Computed values

| compound | space group | system | method | result |
|---|---|---|---|---|
| indium aluminum oxide (InAlO<sub>3</sub>) | P6<sub>3</sub>/mmc | Cu<sub>i</sub> center | r²SCAN, against HSE06's band edges | defect's deepest level, from the nearer band edge 1.45 eV |
| HgIn4P4S | R3m | - | the study of doping limits (r²SCAN, against HSE06's band edges) | n-type doping limit below the conduction-band bottom -0.027 eV; p-type doping limit above the valence-band top 1.18 eV |
| ScIn<sub>2</sub> intermetallic | Cmmm | - | r²SCAN+rVV10 | formation energy -0.5 eV per atom |
| strontium zirconium oxide (SrZrO<sub>3</sub>) | Pnma | - | DFT-r2SCAN | mean surface energy of the equilibrium shape 1.30 J/m²; share of the equilibrium shape on its main form of face 40 %; flatness of the equilibrium shape 1; elongation of the equilibrium shape 1.02; sphericity of the equilibrium shape 0.94; formation energy of a 5 nm particle -3.448 eV per atom |